First-principles data

Calculations on C₁₄H₁₆N₂NiO₆ (space group P2₁/c) with r2SCAN+rVV10 yield a total magnetic moment per atom of 0.05 μB per atom. With r2SCAN, we obtain for TiFe₆Ge (space group P4/mmm) a total magnetic moment per atom of 1.66 μB per atom. Calculations on CoPd₂Pt₅ (space group Fmmm) with r2SCAN yield a total magnetic moment per atom of 0.53 μB per atom. With r2SCAN+U, we obtain for AlNbVO6 (space group P42nm) a total magnetic moment per atom of 0.00 μB per atom. With r2SCAN+U, we obtain for SrMgMn(PO4)2 (space group P-1) a total magnetic moment per atom of 0.00 μB per atom. With r2SCAN+U+rVV10, we obtain for CrI2 (space group C2/m) a total magnetic moment per atom of 0.00 μB per atom. Calculations on TiTa₄ (space group R3̄m) with r2SCAN yield a total magnetic moment per atom of 0.10 μB per atom. Calculations on BaMgVF₇ (space group P2₁/c) with r2SCAN+U yield a total magnetic moment per atom of 0.20 μB per atom. With r2SCAN, we obtain for KRu2O6 (space group P-31m) a total magnetic moment per atom of 0.00 μB per atom. Calculations on NiHf₄S₈ (space group C2/m) with r2SCAN yield a total magnetic moment per atom of 0.00 μB per atom. Calculations on La₂Co₅Ni₅ (space group Pmmm) with r2SCAN yield a total magnetic moment per atom of 0.82 μB per atom. With r2SCAN+U, we obtain for K₃Na₃NiF₈ (space group R3̄m) a total magnetic moment per atom of 0.13 μB per atom. Calculations on Ba4CeV3O12 (space group Im-3m) with r2SCAN+U yield a total magnetic moment per atom of 0.15 μB per atom. With r2SCAN+rVV10, we obtain for C₁₀H₁₀Cl₃MnN₂O (space group P1̄) a total magnetic moment per atom of 0.00 μB per atom. Calculations on C₆H₆Cl₂CuN₄ (space group P2₁) with r2SCAN+rVV10 yield a total magnetic moment per atom of 0.00 μB per atom. With r2SCAN+U, we obtain for Yb₂NiRuO₆ (space group C2/m) a total magnetic moment per atom of 0.20 μB per atom.